First-principles data

compound, symmetry, functional, remark, result
K2PaCl6, #12, r2SCAN+rVV10, -, conduction-band density-of-states effective mass 6.6 mₑ; effective density of states for electrons at T = 300 K 4.2e+20 cm⁻³; separation between the lowest conduction band and the next one of the same spin 0.00 eV; energy distance to the bottom of the conduction band of opposite spin 0.39 eV; m_dh* 25 mₑ; N_V (300 K) 3.2e+21 cm⁻³
GdYCu2O4, P-3m1, r²SCAN, -, cell volume per atom 16 Å³ per atom
Cs4Cl3F, #65, r2SCAN+rVV10, -, cell volume per atom 37 Å³ per atom
HfNb6Cl18, R-3, r2SCAN+rVV10 shifted to the HSE06 gap, -, refractive index in the long-wavelength limit 2.55; high-frequency relative permittivity 6.50; 589 nm refractive index 2.04; birefringence in the long-wavelength limit 0.004; birefringence at 589 nm 0.029; photon energy at which the direct absorption coefficient reaches 1 μm⁻¹ 1.55 eV
NaCoS2, #164, r2SCAN shifted to the HSE06 gap, -, ordinary refractive index at 589 nm 3.48; refractive index along the c axis at 589 nm 2.79
CaEuNCl, R3m, r²SCAN, -, m_e* 0.79 mₑ
Ti10Sb7, P-31m, r²SCAN, -, interband contribution to ε_2 at 3 eV 11; interband contribution to ε_2 at 5 eV 11
GdYbV2O8, #119, r²SCAN, -, conduction-band density-of-states effective mass 28 mₑ; effective density of states for electrons at T = 300 K 3.7e+21 cm⁻³; separation between the lowest conduction band and the next one of the same spin 2.32 eV; effective mass of holes 28 mₑ; m_dh* 19 mₑ; N_V (300 K) 2.1e+21 cm⁻³
LuScO3, #194, r²SCAN, -, number of electrons in occupied 2p states per O atom 5.0; centre of gravity of the occupied O 2p states with respect to the top of the valence band -2.23 eV
C30H48O, #1, r2SCAN+rVV10, -, m_e* 11.00 mₑ
Pt5AgZn6, #65, r²SCAN, "metallic, and in good metals electrons carry most of the heat", K/G 2.72; longitudinal sound velocity 4.33 km s⁻¹; transverse wave speed c_T 2.15 km s⁻¹; mean sound velocity v_m 2.41 km s⁻¹; T_D 296 K; lower limit of lattice thermal conductivity 0.81 W m-1 K-1
CaAg3Ga2, #65, r²SCAN, -, magnitude of C_Q(Ga) 13.0 MHz; highest pure quadrupole resonance frequency of gallium 6.53 MHz
Ba2OClF, #156, r2SCAN+rVV10, -, calculated bandgap energy 3.7 eV
Ag3OsBr8, C222, r2SCAN+rVV10, -, magnitude of the Os spin magnetic moment with spin-orbit coupling 1.12 μB
Tl2ThSnS4, #10, r2SCAN+rVV10, -, electron effective mass at 10° from [10−1] 1.3 mₑ; effective electron mass m*_e (⊥ to that direction) 0.26 mₑ
Ta2MoS6, #8, r2SCAN+rVV10, -, orbital-resolved DOS at E_F for Ta 5d (eV⁻¹ per Ta atom) 0.85; orbital-resolved DOS at E_F for Mo 4d (eV⁻¹ per Mo atom) 1.07; orbital-resolved DOS at E_F for S 3p (eV⁻¹ per S atom) 0.14
Ca3Mg2Ag4, #12, r²SCAN, -, ρλ along the worst axis 22.9 ×10⁻¹⁶ Ω m²
SrNiSi3, #107, r²SCAN, -, reflectance at 450 nm 55 %; reflectance at 550 nm 48 %; reflectance at 633 nm 48 %; reflectance at 650 nm 48 %
Ca2ScZrAs4, #10, r²SCAN, "metallic, and in good metals electrons carry most of the heat", K/G 1.83; longitudinal sound velocity 5.18 km s⁻¹; transverse wave speed c_T 2.91 km s⁻¹; mean sound velocity v_m 3.24 km s⁻¹; T_D 338 K; lower limit of lattice thermal conductivity 0.75 W m-1 K-1
CsPb2F7, #65, r²SCAN, -, electric field gradient V_zz at Cs -7.01 ×10²¹ V/m²; electric field gradient asymmetry η at the cesium nucleus 0.86; magnitude of C_Q(Cs) 0.582 MHz; highest pure quadrupole resonance frequency of cesium 0.115 MHz; electric field gradient V_zz at Pb 6.45 ×10²¹ V/m²; electric field gradient asymmetry η at the lead nucleus 0.39
LiSiB6, Cmce, r2SCAN shifted to the HSE06 gap, -, refractive index in the long-wavelength limit 2.79; high-frequency relative permittivity 7.77; 589 nm refractive index 2.95; birefringence in the long-wavelength limit 0.019; birefringence at 589 nm 0.054; photon energy at which the direct absorption coefficient reaches 1 μm⁻¹ 2.90 eV
K3MoF7, #8, r2SCAN+U, -, J_s 0.12 T
BaZrSe3, #221, r2SCAN+rVV10, -, cell volume per atom 29 Å³ per atom
Y3CTe2, #71, r2SCAN+rVV10, -, "unscreened plasma frequency 3.24 eV; v_F,rms 5.24 ×10⁵ m/s; λ × ρ_0 25.5 ×10⁻¹⁶ Ω m²; ħω_p,min 1.87 eV; Drude plasma energy (maximum over directions) 3.78 eV; ρ_0λ along the best axis 18.7 ×10⁻¹⁶ Ω m²"